First-principles data

r2SCAN+rVV10 run on Ba6As3S (space group P21/c, monoclinic) finished: N(EF) = 0.33 per eV per atom
DFT-r2SCAN run on Mg3Pd12Te (space group P4/mmm, tetragonal) finished: N(EF) = 0.91 per eV per atom
DFT-r2SCAN run on HfNiSb (space group F-43m, cubic) finished: N(EF) = 0.49 per eV per atom
DFT-r2SCAN run on Sr2NiRhIn4 (space group Amm2, orthorhombic) finished: N(EF) = 0.47 per eV per atom